Calculated properties

compound	case	theory	remark	result
amorphous oxide of Ga and Zn in the atomic ratio 5:1	Ga atom (bonded to 5 O at 1.85 to 2.01 Å), defect-free, quenched sample 8	HSE06 on r2SCAN geometries	such values missed their lab check; a learned potential made the glass	⁷¹Ga quadrupolar coupling constant C_Q 6.8 MHz
InGaZnO4 in the amorphous phase	Ga atom (bonded to 4 O; 3.54 Å from the defect) at an O vacancy (charge +2; the missing O was bonded to 1 In, 1 Ga and 2 Zn; nearest metals Zn at 2.2 Å, Zn at 2.4 Å, Ga at 2.5 Å, In at 2.6 Å and Ga at 3.5 Å)	HSE06 on r2SCAN geometries	such values missed their lab check; a learned potential made the glass	⁷¹Ga quadrupolar coupling constant C_Q -6.4 MHz
amorphous oxide of In and Ga in the atomic ratio 2:1	Ga atom (bonded to 5 O; 2.72 Å from the defect) at interstitial H (charge +1; as a hydroxyl; nearest metals In at 2.4 Å, In at 2.4 Å, In at 2.7 Å, Ga at 2.7 Å and Ga at 2.9 Å)	LAK on r2SCAN geometries	such values missed their lab check; a learned potential made the glass	⁷¹Ga quadrupolar coupling constant C_Q 8.5 MHz
Ga2O3 in the amorphous phase	Ga atom (bonded to 4 O; 3.37 Å from the defect) at an O vacancy (charge 0; the missing O was bonded to 3 Ga; nearest metals Ga at 1.4 Å, Ga at 1.7 Å, Ga at 2.5 Å, Ga at 3.3 Å and Ga at 3.4 Å)	HSE06 on r2SCAN geometries	such values missed their lab check; a learned potential made the glass	⁷¹Ga quadrupolar coupling constant C_Q 21.2 MHz
amorphous indium gallium zinc oxide with an atomic ratio of In:Ga:Zn = 1:2:1	Ga atom (bonded to 4 O; to 5 O without the defect; 2.28 Å from the defect) at an O vacancy (charge 0; the missing O was bonded to 2 Ga and 1 Zn; nearest metals Zn at 1.6 Å, Ga at 1.7 Å, Ga at 2.3 Å, Ga at 2.8 Å and Zn at 3.7 Å)	r2SCAN	such values missed their lab check; a learned potential made the glass	⁷¹Ga quadrupolar coupling constant C_Q 21.9 MHz; η_Q 0.19
amorphous oxide of Ga and Zn in the atomic ratio 1:1	Ga atom (bonded to 4 O; 2.93 Å from the defect) at interstitial H (charge -1; as a hydroxyl; nearest metals Zn at 2.4 Å, Ga at 2.5 Å, Ga at 2.6 Å, Zn at 2.6 Å and Ga at 2.9 Å)	r2SCAN	such values missed their lab check; a learned potential made the glass; metals trap two of the electrons	⁷¹Ga quadrupolar coupling constant C_Q -19.5 MHz; η_Q 0.75
amorphous indium gallium zinc oxide with an atomic ratio of In:Ga:Zn = 2:3:1	Ga atom (bonded to 5 O; to 4 O without the defect; 2.47 Å from the defect) at interstitial H (charge -1; as a hydroxyl; nearest metals Ga at 2.5 Å, In at 2.7 Å, Ga at 2.9 Å, In at 2.9 Å and Ga at 3.1 Å)	HSE06 on r2SCAN geometries	such values missed their lab check; a learned potential made the glass; metals trap two of the electrons, and in HSE06 such forms are almost never as stable as charge +1	⁷¹Ga quadrupolar coupling constant C_Q 28.6 MHz
amorphous indium gallium zinc oxide with an atomic ratio of In:Ga:Zn = 5:1:3	Ga atom (bonded to 4 O at 1.82 to 1.89 Å), defect-free, quenched sample 6	r2SCAN	such values missed their lab check; a learned potential made the glass	⁷¹Ga quadrupolar coupling constant C_Q 21.0 MHz; η_Q 0.49
amorphous In-Ga-Zn oxide (In:Ga:Zn = 3:2:1)	Ga atom (bonded to 4 O; 3.28 Å from the defect) at an O vacancy (charge 0; the missing O was bonded to 4 In; nearest metals In at 1.7 Å, In at 2.1 Å, In at 2.1 Å, In at 2.3 Å and Ga at 3.3 Å)	HSE06 on r2SCAN geometries	such values missed their lab check; a learned potential made the glass	⁷¹Ga quadrupolar coupling constant C_Q -18.3 MHz
amorphous oxide of In and Ga in the atomic ratio 1:1	Ga atom (bonded to 6 O; 3.64 Å from the defect) at interstitial H (charge -1; as a hydroxyl; nearest metals In at 2.4 Å, Ga at 2.6 Å, In at 2.8 Å, Ga at 3.1 Å and Ga at 3.3 Å)	r2SCAN	such values missed their lab check; a learned potential made the glass; metals trap two of the electrons, and in HSE06 such forms are almost never as stable as charge +1	⁷¹Ga quadrupolar coupling constant C_Q -23.1 MHz; η_Q 0.21
amorphous Ga-Zn oxide (Ga:Zn = 1:2)	Ga atom (bonded to 5 O at 1.87 to 2.04 Å), defect-free, quenched sample 4	r2SCAN	such values missed their lab check; a learned potential made the glass	⁷¹Ga quadrupolar coupling constant C_Q -7.5 MHz; η_Q 0.86
amorphous In-Ga-Zn oxide (In:Ga:Zn = 1:1:2)	Ga atom (bonded to 4 O; 3.04 Å from the defect) at an O vacancy holding one H (charge -1; as H on metal; the missing O was bonded to 1 Ga and 2 Zn; nearest metals Zn at 1.6 Å, Ga at 1.7 Å, Zn at 2.1 Å, Zn at 3.2 Å and Ga at 3.3 Å)	LAK on r2SCAN geometries	such values missed their lab check; a learned potential made the glass; it may ionize in a larger cell; metals trap two of the electrons, and in HSE06 such forms are almost never as stable as charge +1	⁷¹Ga quadrupolar coupling constant C_Q -16.0 MHz